Relaxed structures from a DFT study of these cases:
- bulk wurtzite Zn0.67Mg0.33O; ordered alloy with zigzag chains of the rarer cation, stress-free
- bulk fcc Rh; stress-free
- a shorted capacitor of wurtzite Zn0.67Mg0.33O (0001) between Rh(111) electrodes; 8 cation planes thick, ordered alloy with zigzag chains of the rarer cation, fcc Rh strained to fit the film, abrupt single-domain model

They can include metastable forms, forms that only their symmetry keeps from distorting, and reference structures, such as a clean host or a free molecule. Many lattices were held, and may come from another functional. Learned potentials proposed many of the starting structures, and made any amorphous part.

A periodic stack of film and electrode (24 Mg, 72 O, 65 Rh and 48 Zn atoms), relaxed in r2SCAN+rVV10 with its third lattice vector free:
209
Lattice="0 9.7157 0 -8.4111 4.8578 0 0.5671 -3.6078 31.9635" pbc="T T T"
Mg -2.901 4.946 0.012
Mg -5.8 9.64 0.019
Zn -5.737 6.488 0.074
Mg -0.033 9.602 0.058
Zn -5.617 12.948 0.052
O -2.91 1.57 1.899
O -0.064 6.397 1.941
O -2.864 8.077 1.913
O -0.045 -0.068 2.013
O -5.67 3.204 2.019
O -0.134 3.18 1.96
O -2.867 4.857 1.972
O -5.699 6.436 2.042
O -5.712 9.652 1.975
Mg -3.829 9.671 2.545
Zn -1.046 1.54 2.565
Zn -3.778 3.209 2.573
Mg -6.601 4.807 2.646
Mg -1.01 4.809 2.6
Zn -3.81 6.476 2.589
Zn -6.676 8.047 2.599
Zn -1.007 8.017 2.57
Zn -6.613 11.296 2.593
O -1.038 1.554 4.542
O -3.816 3.201 4.549
O -1.027 8.045 4.544
O -3.85 9.669 4.518
O -6.643 4.811 4.6
O -1.04 4.81 4.56
O -3.824 6.435 4.562
O -6.652 8.057 4.569
O -6.632 11.284 4.563
Mg -0.106 -0.054 5.176
Zn -2.907 1.565 5.167
Zn -5.687 3.185 5.177
Zn -0.113 3.176 5.176
Mg -2.903 4.816 5.185
Zn -5.698 6.445 5.177
Zn -0.094 6.429 5.177
Zn -2.897 8.064 5.168
Mg -5.709 9.665 5.168
O -0.081 -0.052 7.139
O -2.895 1.564 7.139
O -0.096 3.191 7.148
O -2.881 4.814 7.145
O -0.089 6.423 7.148
O -2.89 8.06 7.14
O -5.681 9.668 7.132
O -5.692 3.194 7.15
O -5.694 6.431 7.151
Zn -1.022 1.563 7.764
Zn -3.819 3.19 7.765
Mg -6.625 4.813 7.752
Mg -1.017 4.809 7.76
Zn -3.821 6.438 7.764
Zn -1.019 8.045 7.769
Zn -6.631 8.054 7.76
Mg -3.822 9.668 7.761
Zn -6.625 11.284 7.76
O -1.032 1.563 9.736
O -3.834 3.2 9.736
O -6.656 4.811 9.715
O -1.049 4.811 9.721
O -3.834 6.43 9.737
O -6.642 8.06 9.734
O -1.033 8.057 9.741
O -3.853 9.668 9.722
O -6.643 11.279 9.733
Zn -2.909 1.568 10.343
Zn -5.713 3.193 10.337
Zn -0.107 3.193 10.344
Zn -5.713 6.428 10.335
Zn -0.106 6.425 10.349
Mg -0.099 -0.046 10.359
Mg -2.907 4.816 10.354
Zn -2.907 8.056 10.357
Mg -5.711 9.671 10.355
O -0.074 -0.042 12.324
O -2.903 1.567 12.315
O -5.71 3.206 12.311
O -0.107 3.212 12.317
O -2.886 4.82 12.317
O -5.709 6.428 12.31
O -0.105 6.427 12.323
O -2.905 8.072 12.33
O -5.688 9.675 12.318
Zn -1.029 1.579 12.925
Zn -3.835 3.193 12.919
Zn -3.837 6.439 12.924
Zn -6.642 8.053 12.92
Zn -1.029 8.055 12.935
Zn -6.639 11.295 12.924
Mg -6.621 4.818 12.955
Mg -1.03 4.82 12.962
Mg -3.832 9.683 12.961
O -1.036 1.583 14.896
O -3.845 3.207 14.886
O -6.644 4.82 14.924
O -1.065 4.819 14.932
O -3.853 6.447 14.896
O -6.657 8.071 14.89
O -1.038 8.069 14.913
O -3.859 9.696 14.929
O -6.654 11.295 14.895
Mg -0.11 -0.025 15.513
Zn -2.899 1.611 15.537
Zn -5.702 3.181 15.534
Zn -0.105 3.193 15.534
Mg -2.947 4.826 15.519
Zn -0.104 6.444 15.528
Zn -5.72 6.466 15.526
Zn -2.917 8.06 15.519
Mg -5.739 9.681 15.519
O -0.072 -0.011 17.481
O -2.86 1.631 17.507
O -5.684 3.159 17.502
O -0.079 3.213 17.51
O -2.959 4.831 17.482
O -0.085 6.43 17.503
O -5.715 6.474 17.499
O -2.894 8.075 17.493
O -5.702 9.661 17.478
Mg -6.597 4.809 18.069
Mg -1.084 4.818 18.066
Zn -1.005 8.078 18.108
Mg -3.822 9.724 18.069
Zn -0.988 1.605 18.24
Zn -3.862 6.473 18.201
Zn -6.618 11.246 18.228
Zn -3.837 3.21 18.297
Zn -6.637 8.078 18.279
Rh -1.771 0.894 20.625
Rh -4.347 1.668 20.574
Rh -6.944 2.441 20.618
Rh 0.177 2.791 20.571
Rh -2.397 3.529 20.588
Rh -4.982 4.288 20.584
Rh -7.6 5.026 20.643
Rh -3.021 6.152 20.616
Rh -5.624 6.896 20.56
Rh -3.681 8.746 20.63
Rh -6.284 9.536 20.56
Rh -0.45 5.427 20.651
Rh -1.103 8.016 20.659
Rh -4.561 5.777 22.747
Rh -7.145 6.533 22.743
Rh -5.218 8.396 22.748
Rh -0.685 -0.208 22.8
Rh -3.29 0.535 22.771
Rh -5.858 1.301 22.758
Rh -1.328 2.409 22.753
Rh -3.921 3.155 22.769
Rh -6.494 3.917 22.774
Rh -1.966 5.02 22.765
Rh -0.015 6.905 22.81
Rh -2.62 7.63 22.792
Rh -7.783 9.146 22.759
Rh -0.238 1.301 24.942
Rh -2.835 2.037 24.95
Rh -0.879 3.908 24.942
Rh -3.475 4.647 24.942
Rh -6.063 5.411 24.947
Rh -4.134 7.273 24.948
Rh -6.711 8.027 24.949
Rh 0.416 -1.311 24.976
Rh -2.19 -0.569 24.95
Rh -5.417 2.79 24.962
Rh -1.524 6.53 24.951
Rh -4.779 9.889 24.961
Rh -7.348 10.638 24.973
Rh -1.108 -1.651 27.12
Rh -1.791 0.921 27.106
Rh 0.194 2.801 27.102
Rh -2.386 3.52 27.122
Rh -7.567 5.029 27.125
Rh -0.438 5.444 27.126
Rh -3.031 6.149 27.05
Rh -5.637 6.87 27.128
Rh -3.761 8.762 27.129
Rh -4.361 1.648 27.209
Rh -6.919 2.437 27.212
Rh -4.964 4.261 27.18
Rh -6.315 9.522 27.203
Rh -0.685 -0.16 29.243
Rh -1.321 2.397 29.221
Rh -1.956 5.074 29.177
Rh -7.133 6.521 29.213
Rh -2.629 7.643 29.17
Rh -0.079 -2.722 29.342
Rh -3.298 0.453 29.332
Rh -3.845 3.13 29.349
Rh -4.446 5.776 29.274
Rh -5.273 8.315 29.331
Rh -7.875 9.18 29.329
Rh -5.877 1.284 29.378
Rh -6.445 3.967 29.355
O -0.495 1.203 31.311
O -3.389 6.049 31.35
O -0.478 -2.196 31.403
O -3.203 -0.284 31.387
O -3.332 2.929 31.407
O -6.203 4.41 31.426
O -0.358 4.395 31.366
O -5.963 7.738 31.371
O -6.014 1.225 31.472
Zn 0.333 -0.489 31.945
Zn 0.553 2.767 31.922
Zn -2.275 4.506 31.887
Zn -2.388 7.689 31.875
